LDA gives SrAlSn (P3m1) a formation energy of -0.49 eV/atom.